{"formula": "AuY", "sg": "No. 63", "case": "face: (0 1 0), rich: Au", "xc": "r²SCAN+rVV10", "E_surf of the energetically preferred (010) termination in the Au-rich limit [J m⁻²]": 1.23, "work function of the most stable (010) termination in the Au-rich limit [eV]": 3.46}